When monoclinic Mn1 P1 Te3 in C2 is calculated with rev-vdW-DF2, the Te-site bond distance averaged over the first neighbor shell is 2.565 Å.
When tetragonal strontium ruthenium tin oxide Sr2RuSnO6 in I4/m is calculated with DFT (PBEsol), the a is 5.587 Å, the lattice constant c is 8.118 Å, the density is 6.436 g/cm^3, the ⟨dNN⟩ is 2.108 Å, the d_min(Sn–first shell) is 2.051 Å and the longest Sn–X distance (X = first-shell neighbor) is 2.075 Å.
We ran DFT (PBEsol) on trigonal titanium dioxide in P3221 (+0.8% uniaxial strain along [1-100]) (remark: doubtful) and found that its hole conductivity effective mass (directional harmonic mean) is 1.685 m₀. In the lab, unstrained TiO2 (anatase, I41/amd) shows a hole mass of 0.8 m_e.
We ran PET-MAD-S 1.6 (machine-learned potential) on wurtzite mercury sulfide in P63mc (-3.6% uniaxial strain along [11-20], other dimensions held) and found that its strain-induced change in total energy is 7.909 meV per atom and its uniaxial stress (+ tensile, − compressive) is -2.661 GPa.